Computed values

Compound, Space group, Theory, Result
Cr4MnAl, "P4/mmm, No. 123", r2SCAN, "ε″ (interband, 3 eV) 19; ε″ (interband, 5 eV) 11"
Au2SbSe, Cm, r2SCAN, "ε″ (interband, 0.5 eV) 25; ε″ (interband, 0.75 eV) 19; ε″ (interband, 1 eV) 15; ε″ (interband, 1.25 eV) 13; ε″ (interband, 1.5 eV) 12; ε″ (interband, 2 eV) 14"
ScTiZn2, "Fm-3m, No. 225", r2SCAN, "ε″ (interband, 0.5 eV) 30; ε″ (interband, 0.75 eV) 21; ε″ (interband, 1 eV) 19; ε″ (interband, 1.25 eV) 22; ε″ (interband, 1.5 eV) 28; ε″ (interband, 2 eV) 13"
MgPd6Al8, "R-3, No. 148", r2SCAN, "ε″ (interband, 0.5 eV) 41; ε″ (interband, 0.75 eV) 24; ε″ (interband, 1 eV) 16; ε″ (interband, 1.25 eV) 13; ε″ (interband, 1.5 eV) 12; ε″ (interband, 2 eV) 13"
BaAg3Zn, P63/mmc, r2SCAN, "ε″ (interband, 3 eV) 4.5; ε″ (interband, 5 eV) 4.4"
ScMg3Cu8, P3m1, r2SCAN, "ε″ (interband, 0.5 eV) 139; ε″ (interband, 0.75 eV) 63; ε″ (interband, 1 eV) 44; ε″ (interband, 1.25 eV) 27; ε″ (interband, 1.5 eV) 16; ε″ (interband, 2 eV) 15"
La2Ru2Ga, Cmce, r2SCAN, "ε″ (interband, 0.5 eV) 30; ε″ (interband, 0.75 eV) 31; ε″ (interband, 1 eV) 32; ε″ (interband, 1.25 eV) 32; ε″ (interband, 1.5 eV) 31; ε″ (interband, 2 eV) 26"
ZrReSi, P-62m, r2SCAN, "ε″ (interband, 3 eV) 22; ε″ (interband, 5 eV) 12"
BaMgAuGa2, "Imm2, No. 44", r2SCAN, "ε″ (interband, 0.5 eV) 34; ε″ (interband, 0.75 eV) 28; ε″ (interband, 1 eV) 28; ε″ (interband, 1.25 eV) 24; ε″ (interband, 1.5 eV) 21; ε″ (interband, 2 eV) 31"
Y6Ag5Ga, "Cmmm, No. 65", r2SCAN, "ε″ (interband, 3 eV) 7.6; ε″ (interband, 5 eV) 4.7"
Li4CdAl3, "P-4m2, No. 115", r2SCAN, "ε″ (interband, 3 eV) 28; ε″ (interband, 5 eV) 2.8"
TiNb2Au, "P4mm, No. 99", r2SCAN, "ε″ (interband, 3 eV) 16; ε″ (interband, 5 eV) 12"
La2Ru, "C2/m, No. 12", r2SCAN+rVV10, "ε″ (interband, 3 eV) 16; ε″ (interband, 5 eV) 6.6"
Zr12Zn3Al, P4/mmm, r2SCAN, "ε″ (interband, 0.5 eV) 68; ε″ (interband, 0.75 eV) 61; ε″ (interband, 1 eV) 53; ε″ (interband, 1.25 eV) 45; ε″ (interband, 1.5 eV) 35; ε″ (interband, 2 eV) 23"
YZrAs, P4/nmm, r2SCAN, "ε″ (interband, 0.5 eV) 26; ε″ (interband, 0.75 eV) 25; ε″ (interband, 1 eV) 20; ε″ (interband, 1.25 eV) 23; ε″ (interband, 1.5 eV) 20; ε″ (interband, 2 eV) 11"
Sc3ZnC, "Pm-3m, No. 221", r2SCAN, "ε″ (interband, 0.5 eV) 16; ε″ (interband, 0.75 eV) 13; ε″ (interband, 1 eV) 12; ε″ (interband, 1.25 eV) 12; ε″ (interband, 1.5 eV) 13; ε″ (interband, 2 eV) 11"
Pt3Ge, I4/mcm, r2SCAN, "ε″ (interband, 3 eV) 19; ε″ (interband, 5 eV) 8.0"
LuMn2Si2, "I4/mmm, No. 139", r2SCAN, "ε″ (interband, 3 eV) 14; ε″ (interband, 5 eV) 8.0"
CrFe, "P4/nmm, No. 129", r2SCAN, "ε″ (interband, 3 eV) 22; ε″ (interband, 5 eV) 8.8"
Mn2RuIr, "P4/mmm, No. 123", r2SCAN, "ε″ (interband, 3 eV) 27; ε″ (interband, 5 eV) 7.9"
MoSi, "P4/nmm, No. 129", r2SCAN, "ε″ (interband, 0.5 eV) 46; ε″ (interband, 0.75 eV) 30; ε″ (interband, 1 eV) 22; ε″ (interband, 1.25 eV) 21; ε″ (interband, 1.5 eV) 27; ε″ (interband, 2 eV) 29"
Zr6Pd7Al16, "Fm-3m, No. 225", r2SCAN, "ε″ (interband, 0.5 eV) 41; ε″ (interband, 0.75 eV) 24; ε″ (interband, 1 eV) 23; ε″ (interband, 1.25 eV) 24; ε″ (interband, 1.5 eV) 28; ε″ (interband, 2 eV) 25"
Mg3Ni2AuIn3, "P-62m, No. 189", r2SCAN, "ε″ (interband, 0.5 eV) 73; ε″ (interband, 0.75 eV) 73; ε″ (interband, 1 eV) 64; ε″ (interband, 1.25 eV) 38; ε″ (interband, 1.5 eV) 21; ε″ (interband, 2 eV) 23"
SrPt3Ge2, "P63/mmc, No. 194", r2SCAN, "ε″ (interband, 3 eV) 9.8; ε″ (interband, 5 eV) 6.8"